DFT results

* AuHf [#129], DFT-r2SCAN optimised crystal structure: HSE06 ballistic conductance per unit area across the (001) plane 0.344 ×10¹⁵ S/m², ballistic conductance per unit area across the (100) plane 0.581 ×10¹⁵ S/m², ballistic conductance per unit area across the (110) plane 0.550 ×10¹⁵ S/m², ballistic conductance per unit area across the (101) plane 0.547 ×10¹⁵ S/m², ballistic conductance per unit area across the (111) plane 0.525 ×10¹⁵ S/m²
* GaN (hexagonal, P63mc) with 2.78% S occupancy on the N site (1.2×10²¹ cm⁻³), regularly spaced neutral dopants, constrained to the pristine r2SCAN cell, no SO coupling: r2SCAN (remark: not checked against measurements) theoretical EC − EV of the undoped host 2.327 eV